First-principles data

G0W0@ωB97X-D3(BJ)//ωB97X-D3(BJ) predicts that gaseous ZnEt(OtBu) (name: (tert-butoxo)(ethyl)zinc) (remark: not checked against measurements) has a binding energy of occupied level 2 (counted from the highest, with levels of like energy grouped) of 9.5 eV, a binding energy of occupied level 3 (counted from the highest, with levels of like energy grouped) of 10.4 eV, a binding energy of occupied level 4 (counted from the highest, with levels of like energy grouped) of 12.2 eV, a binding energy of occupied level 5 (counted from the highest, with levels of like energy grouped) of 12.5 eV, a binding energy of occupied level 6 (counted from the highest, with levels of like energy grouped) of 12.7 eV and a binding energy of occupied level 7 (counted from the highest, with levels of like energy grouped) of 13.0 eV. G0W0@ωB97X-D3(BJ)//ωB97X-D3(BJ) predicts that gaseous InMe2(CH2tBu) (name: dimethyl(neopentyl)indium) (remark: not checked against measurements) has a binding energy of occupied level 2 (counted from the highest, with levels of like energy grouped) of 9.1 eV, a binding energy of occupied level 3 (counted from the highest, with levels of like energy grouped) of 11.4 eV, a binding energy of occupied level 4 (counted from the highest, with levels of like energy grouped) of 11.8 eV, a binding energy of occupied level 5 (counted from the highest, with levels of like energy grouped) of 12.7 eV, a binding energy of occupied level 6 (counted from the highest, with levels of like energy grouped) of 12.9 eV and a binding energy of occupied level 7 (counted from the highest, with levels of like energy grouped) of 13.5 eV. G0W0@ωB97X-D3(BJ)//ωB97X-D3(BJ) predicts that gaseous Zn(OH)(dmap) (name: (1-dimethylamino-2-propoxo)(hydroxo)zinc) (remark: not checked against measurements) has a binding energy of occupied level 2 (counted from the highest, with levels of like energy grouped) of 9.5 eV, a binding energy of occupied level 3 (counted from the highest, with levels of like energy grouped) of 10.4 eV, a binding energy of occupied level 4 (counted from the highest, with levels of like energy grouped) of 11.0 eV, a binding energy of occupied level 5 (counted from the highest, with levels of like energy grouped) of 12.5 eV, a binding energy of occupied level 6 (counted from the highest, with levels of like energy grouped) of 12.9 eV and a binding energy of occupied level 7 (counted from the highest, with levels of like energy grouped) of 13.0 eV. G0W0@ωB97X-D3(BJ)//ωB97X-D3(BJ) gives gaseous Sn(OH)(dmap) (name: (1-dimethylamino-2-propoxo)(hydroxo)tin) (remark: not checked against measurements) a binding energy of occupied level 2 (counted from the highest, with levels of like energy grouped) of 9.3 eV, a binding energy of occupied level 3 (counted from the highest, with levels of like energy grouped) of 9.8 eV, a binding energy of occupied level 4 (counted from the highest, with levels of like energy grouped) of 10.4 eV, a binding energy of occupied level 5 (counted from the highest, with levels of like energy grouped) of 10.9 eV, a binding energy of occupied level 6 (counted from the highest, with levels of like energy grouped) of 12.2 eV and a binding energy of occupied level 7 (counted from the highest, with levels of like energy grouped) of 12.6 eV. G0W0@ωB97X-D3(BJ)//ωB97X-D3(BJ) predicts that gaseous ZnMe2(py) (name: dimethyl(pyridine)zinc) (remark: not checked against measurements) has a binding energy of occupied level 2 (counted from the highest, with levels of like energy grouped) of 9.4 eV, a binding energy of occupied level 3 (counted from the highest, with levels of like energy grouped) of 10.2 eV, a binding energy of occupied level 4 (counted from the highest, with levels of like energy grouped) of 11.1 eV, a binding energy of occupied level 5 (counted from the highest, with levels of like energy grouped) of 11.8 eV, a binding energy of occupied level 6 (counted from the highest, with levels of like energy grouped) of 12.5 eV and a binding energy of occupied level 7 (counted from the highest, with levels of like energy grouped) of 12.5 eV. G0W0@ωB97X-D3(BJ)//ωB97X-D3(BJ) predicts that gaseous SbH2Et (name: ethyldihydridoantimony) (remark: not checked against measurements) has a binding energy of occupied level 2 (counted from the highest, with levels of like energy grouped) of 10.9 eV, a binding energy of occupied level 3 (counted from the highest, with levels of like energy grouped) of 11.8 eV, a binding energy of occupied level 4 (counted from the highest, with levels of like energy grouped) of 12.9 eV, a binding energy of occupied level 5 (counted from the highest, with levels of like energy grouped) of 13.3 eV, a binding energy of occupied level 6 (counted from the highest, with levels of like energy grouped) of 14.6 eV and a binding energy of occupied level 7 (counted from the highest, with levels of like energy grouped) of 15.6 eV.